Simulation summary

crystal; case; method; remark; result
amorphous Ga-Zn oxide (Ga:Zn = 1:2); "O atom (bonded to 4 Zn; 3.17 Å from the defect) at an O vacancy (charge +2; the missing O was bonded to 1 Ga and 3 Zn; nearest metals Ga at 2.1 Å, Zn at 2.2 Å, Zn at 2.4 Å, Zn at 3.1 Å and Zn at 3.1 Å)"; r2SCAN meta-GGA; "not checked against measurements; a learned potential made the glass; without the cell's charged background, about 0.2 eV higher per unit of positive charge; with the core hole its sign may differ"; "initial-state contribution to the O 1s binding energy shift from the average over O atoms in the defect-free film -0.21 eV; O 1s BE shift (initial state only, same atom, defective minus pristine) -0.04 eV"
S diffusion into the Al(111) surface; S at 2.0 at./nm², from its strongest binding site on the surface to its strongest within 2.15 Å below it; BEEF-vdW on rescaled rev-vdW-DF2 geometries; not checked against measurements; zero-point-exclusive overall barrier height 2.48 eV
migration of the H atom from a deeper site toward the Si-terminated (111) surface of CoSi2; the most weakly bound atom of an adsorbed layer of 10.1 H atoms/nm² (5 per cell), with the others left on the surface, from its most stable site 2.58 to 5.16 Å deep to that up to 2.58 Å deep, no tunneling; RPBE + harmonic transition-state theory on rescaled rev-vdW-DF2 geometries and vibrations; "not checked against measurements; the thin clean slab is slightly more stable with its upper planes slid"; "lg(k/s⁻¹) at 200 °C 10.4; lg(k/s⁻¹) at 300 °C 10.9; lg(k/s⁻¹) at 400 °C 11.2"
Ta at the coincidence interface of Ru(0001) with β-Si3N4(0001); Γ = 1/1.58 atoms/nm², 25:3 interface supercell, twisted by 30°, Si3N4 lattice strained 2.6% and 2.6%; r2SCAN meta-GGA; "not checked against measurements; an idealized interface, with no sites tried inside the Si3N4"; surface segregation energy, substitutional solute in bulk Ru to the Ru fracture surface, negative if bound -0.53 eV
one Ga atom on free-standing monolayer h-BN with an isolated B vacancy, rim-substituted by 3 O atoms; -; rev-vdW-DF2 on r2SCAN+rVV10 geometries; not checked against measurements; through-sheet diffusion barrier from where the atom lands 3.31 eV
gaseous NbCl2⁺; triplet, cation of: niobium dichloride; r2SCAN-D4//ωB97X-D3(BJ); the singlet is spin-contaminated, so the true gap is probably about twice this; ΔE_elec(singlet − triplet) 0.29 eV
calcium and tantalum co-doped AlN, rocksalt phase, at 16.7% and 8.33% of the cation sites, respectively; relaxed lattice parameters and positions (zero stress), one Al36Ca8Ta4N48 SQS, no configurational averaging; r2SCAN+rVV10; the same calculation in HSE06 missed its lab check; calculated VBM–CBM gap (counting any defect levels) 1.75 eV
cubic GaP; tungsten at the gallium position, minimum-energy configuration at every charge state; r2SCAN meta-GGA; not checked against measurements; "lowest eigenvalue of the elastic dipole tensor in charge state 0 (positive for lattice expansion) 0.8 eV; second-largest principal component of the elastic dipole tensor for charge state 0 (positive if the defect expands the lattice) 0.8 eV; highest principal component of the elastic dipole tensor, P_max (charge state 0, positive for expansion of the host) 2.4 eV"
CH3C(O)NCH2(ads) on Ru(0001); -; detailed balance with unit sticking on optB88-vdW//rev-vdW-DF2; the same calculation in rev-vdW-DF2 missed its lab check on binding energies; "base-10 logarithm of the desorption rate constant in s⁻¹ at 200 °C -10.8; base-10 logarithm of the desorption rate constant in s⁻¹ at 300 °C -5.6; base-10 logarithm of the desorption rate constant in s⁻¹ at 400 °C -1.9"
near-surface O diffusion into the Si-terminated NiSi2(111) slab; O at 2.0 at./nm², from its strongest binding site on the surface to its strongest within 2.58 Å below it; RPBE on rescaled rev-vdW-DF2 geometries; not checked against measurements; zero-point-exclusive overall barrier height 1.94 eV
hydrogen-covered (100) face of Si0.5Ge0.5 (2×1 phase, one H bound to each dimer atom); gain peak (mostly the antisymmetric deformation of CH3 bonded to N) in the infrared difference spectrum (after less before, reacting groups only, field normal to the surface, 20 cm-1 line width) of the step Si-H* + Hf(NMe2)4 → Si-Hf(NMe2)3* + HNMe2, in-plane cell area of 1.2 nm²; r2SCAN+rVV10; "one random arrangement of the alloy; the product may have lower forms"; harmonic vibrational wavenumber ν̃ 1466 cm⁻¹
β-Si3N4(0001) with 6.0 NH2 and 6.0 NH per nm²; etch step (*N)2(*NH)Si(NH2) + COF2(g) → (*N)2(*NH)SiF + NH2(COF)(g) (COF2 replacing NH2), 1.50 nm² cell; transition-state theory on RPBE//r2SCAN+rVV10; "r2SCAN+rVV10 missed its lab check on barriers; a barrierless path may exist"; "log10 of the pseudo-first-order rate constant in s⁻¹ per free site, from the gas at 1 Torr and 25 °C -14.8; log10 of the pseudo-first-order rate constant in s⁻¹ per free site, from the gas at 1 Torr and 250 °C -8.4; log10 of the pseudo-first-order rate constant in s⁻¹ per free site, from the gas at 1 Torr and 600 °C -4.8"
gas-phase reaction ZrF4(CO) → ZrF4 + CO; -; r2SCAN-D4//PBE0-D3(BJ); not checked against measurements; bond dissociation enthalpy at 298 K 27.3 kJ mol⁻¹
polar orthorhombic (Pca21) Hf0.5Zr0.5O2 with Sc on 6.25% of the cation sites and compensating vacancies on 1.56% of the O sites; (111) film at +3% biaxial strain, one quasi-random Hf15Zr15Sc2O63 cell, single domain, axis 1 the long one and 3 along the polarization as counted from fluorite; DFT-LDA; not checked against measurements; "stiffness matrix element C44 70 GPa; stiffness matrix element C55 48 GPa; stiffness matrix element C66 87 GPa"
gas-phase dissociation GaH2(SMe)⁺ → GaH(SMe)⁺ + H; -; ωB97M-V//ωB97X-D3(BJ); not checked against measurements; dissociation energy at 0 K 1.35 eV
gas-phase dissociation MoCp(OH)2 → MoCp(OH) + OH; -; ωB97M-V//ωB97X-D3(BJ); "not checked against measurements; a ground state's spin is unsure"; 0 K bond dissociation energy 3.77 eV
adsorbed Rh cluster of 5 atoms on fluorinated alpha-Al2O3 (0001) having 15.3 F/nm² in bridging positions; most stable horizontal arrangement; r2SCAN+rVV10; the flat form isn't level; "min. d(Rh–Rh), intracluster 2.32 Å; shortest bond length to surface F 3.13 Å; Σq_Bader over the cluster atoms 0.11 e; net Hirshfeld spin moment of the cluster 6.9 μB; adhesion energy from a single-point free-cluster reference at the supported geometry (positive if bound) 0.59 eV"
InGaZnO4 in a low-density amorphous state at 5.53 g/cm³; "In atom (bonded to 6 O; 3.66 Å from the defect) at an O vacancy holding one H (charge +1; as H on metal; the missing O was bonded to 2 In and 1 Zn; nearest metals In at 1.9 Å, In at 2.0 Å, In at 3.2 Å, Zn at 3.4 Å and In at 3.4 Å)"; r2SCAN meta-GGA; "such values missed their lab check, which had only other elements; a learned potential made the glass; includes a lasting rearrangement of the glass"; "¹¹⁵In NMR quadrupolar coupling parameter C_Q -310 MHz; EFG asymmetry parameter η 0.38"
amorphous In-Ga-Zn-O (In:Ga:Zn = 2:1:3); "Ga atom (neighbours O at 1.86, 1.91, 1.96, 1.99 and 2.02 Å; nearest metal Ga at 2.94 Å), defect-free quenched configuration #1"; r2SCAN ΔSCF; "not checked against measurements; a learned potential made the glass"; gallium 2p core-level binding energy minus its mean value in the film without defects 0.03 eV
amorphous InGaO_x (In/Ga = 1/2); Ga atom (bonded to 4 O at 1.79 to 1.91 Å), defect-free quenched configuration #2; HSE06 on r2SCAN geometries; "such values missed their lab check; a learned potential made the glass; the sign means little, as η is near 1"; ⁷¹Ga quadrupolar coupling constant C_Q -19.1 MHz
the gas-phase reaction CuF → Cu + F; -; ωB97M(2)//PBE0-D3(BJ); -; bond dissociation enthalpy at 298 K 409.7 kJ mol⁻¹
Si dangling bond (three C back-bonds) near the nitrided SiO2/4H-SiC(0001) and (000-1) interfaces; 0.7 Å into the 4H-SiC from interface 1, the Si face, (0001), of 4H-SiC against nitrided SiO2, total charge 0, reaction: Si• + HF → Si-F + H; r2SCAN meta-GGA; "one path at one site in one model; the products have a lower arrangement; not checked against measurements"; activation energy of the reverse reaction 1.05 eV
the gas-phase dissociative ionization e⁻ + AlH(vinyl) → Al(vinyl) + H⁺ + 2 e⁻; -; B2GP-PLYP-D3(BJ)//ωB97X-D3(BJ); not checked against measurements; thermochemical threshold at 0 K 15.51 eV
CH3Cl surface species on a TaSi2(10-12) slab with silicon termination; -; optB88-vdW//rev-vdW-DF2; the same calculation in rev-vdW-DF2 missed its lab check; "Ead (negative = bound) -0.37 eV; formation energy referenced to gas-phase CH4, HCl and H2 0.46 eV"
formation of [CdCl2(OH)(H2O)2]⁻ from aqueous [CdCl2(H2O)4] with release of H2O and H⁺; -; ωB97M-V/SMD//B3LYP-D4 with 12 explicit outer waters plus a DLPNO-CCSD(T) correction found without them; "the same calculation in ωB97M-V/SMD missed its lab check; the method's mean absolute error on like measurements is 1.9 log units"; pK_a at 25 °C 9.0
La-doped polar orthorhombic HfO2 (Pca2₁) with La on 6.25% of cation sites and charge-compensating vacancies on 1.56% of O sites; relaxed lattice parameters and positions (zero stress), one Hf30La2O63 SQS, no configurational averaging; r2SCAN meta-GGA; not checked against measurements; "VRH bulk modulus 202 GPa; Hill average of the shear modulus, μH 104 GPa"
C2H6* → C2H5* + H* on Mo(321); -; RPBE//rev-vdW-DF2; the reactant is unbound in this method, so this means little; activation barrier relative to the adsorbed reactant 0.69 eV
SiClI3 adsorbed on Ru/Si-terminated CsCl-type RuSi(110); -; optB88-vdW//rev-vdW-DF2; "the same calculation in rev-vdW-DF2 missed its lab check on binding energies; some starts fell apart, so it may be short-lived"; "adsorption Gibbs free energy ΔG_ads(T, p) at T = 200 °C and p = 10 Pa, harmonic approximation 0.11 eV; adsorption Gibbs free energy ΔG_ads(T, p) at T = 300 °C and p = 10 Pa, harmonic approximation 0.37 eV; adsorption Gibbs free energy ΔG_ads(T, p) at T = 400 °C and p = 10 Pa, harmonic approximation 0.63 eV"
O + Pd system (two neutral atoms in free space); lowest-lying state found, central collision (b = 0), energy in the centre-of-mass frame; scalar-relativistic CCSD(T); not checked against measurements; distance of closest approach at 1000 eV 0.4508 Å
the (10-15) twin boundary in WC-type TaN; -; r2SCAN meta-GGA; not checked against measurements; "W_sep (to plain, relaxed crystal faces) 5.19 J m-2; Griffith work of fracture of the perfect crystal on the boundary planes 7.74 J m-2"
Rb + Sr system (two neutral atoms in free space); lowest electronic state found, unrestricted calculation; scalar-relativistic r2SCAN; -; "net number of unpaired spins at a separation of 2.4 Å 1; net number of unpaired spins at a separation of 2.6 Å 1; net number of unpaired spins at a separation of 2.8 Å 1; net number of unpaired spins at a separation of 3 Å 1; net number of unpaired spins at a separation of 3.25 Å 1; net number of unpaired spins at a separation of 3.5 Å 1"
monolayer MoS2 with O_S substitutions at a density of 8.6 nm⁻²; reaction S(surface) + 1/2 O2(g) → O(surface) + 1/2 S2(g), surface area of 1.40 nm² per cell; r2SCAN+rVV10; not checked against measurements; average reaction energy from zero to this coverage -0.33 eV